DFT results

YScTi2Ge2 (space group P4mm)
functional: r2SCAN meta-GGA
shortest Ti–Ge bond length: 2.73 Å
shortest Sc–Ge bond length: 2.89 Å
shortest Y–Ge bond length: 2.93 Å